Computed values

At the r2SCAN meta-GGA level, Sr2LaNbN4 [Pmn21] (remark: signs depend on the cell's orientation) shows a piezoelectric coefficient d15 of 7.4 pC/N, a piezoelectric coefficient d24 of 3.6 pC/N, a piezoelectric coefficient d31 of 15.6 pC/N, a piezoelectric coefficient d32 of 30.0 pC/N and a piezoelectric coefficient d33 of -63.1 pC/N.
According to r2SCAN meta-GGA, YbRh2Ge2 [I4/mmm] has an average volume per atom of 18 Å³ per atom.